Calculated properties

We ran DD-PBE0 on HSE06 geometries on tungsten in an interstitial position in Si-I (charge +1, spin 1/2, about C3v symmetry, nucleus: W with 10 Si at 2.43 to 2.79 Å, part of the defect and with the most spin) (remark: sensitive to the k-mesh) and found that its net spin on the atom (in its Voronoi cell) is 0.279 electrons.
We ran r2SCAN on HSE06 geometries on a defect pair of a carbon vacancy and fluorine substituting for carbon in 4H-SiC (4H polytype, charge 0, spin 1/2, on the quasi-cubic site of C and the quasi-cubic site of C, about C1 symmetry, nucleus: C with 4 Si at 1.86 to 1.89 Å, 1.86 Å from the atom with the most spin) and found that its net spin on the atom (in its Voronoi cell) is 0.031 electrons.
When a defect pair of tin substituting for silicon and nitrogen substituting for oxygen in quartz (SiO2) (#154) (charge 0, spin 1/2, about C1 symmetry, nucleus: Sn with 3 O at 1.91 to 1.92 Å and 1 N at 1.99 Å, part of the defect, 1.99 Å from the atom with the most spin) is calculated with DD-PBE0 on HSE06 geometries, the net spin on the atom (in its Voronoi cell) is -0.001 electrons.
We ran r2SCAN on HSE06 geometries on magnesium substituting for silicon in β-Si3N4 (charge -1, spin 1/2, about Cs symmetry, nucleus: Si with 4 N at 1.73 Å, 4.17 Å from the atom with the most spin, mean of 2 alike) and found that its net spin on the atom (in its Voronoi cell) is 0.000 electrons.
We ran r2SCAN on HSE06 geometries on a defect pair of hydrogen in an interstitial position and hydrogen in an interstitial position in m-HfO2 (charge +1, spin 1/2, about C1 symmetry, nucleus: Hf with 7 O at 2.05 to 2.24 Å, 3.33 Å from the atom with the most spin) (remark: this charge is never the stable one) and found that its net spin on the atom (in its Voronoi cell) is 0.035 electrons.
When Fe on Sn's site in rutile SnO2 (P42/mnm) (charge 0, spin 2, about D2h symmetry, nucleus: Sn with 6 O at 2.05 to 2.11 Å, 3.16 Å from the atom with the most spin, mean of 2 alike) is calculated with DD-PBE0 on HSE06 geometries, the net spin on the atom (in its Voronoi cell) is 0.007 electrons.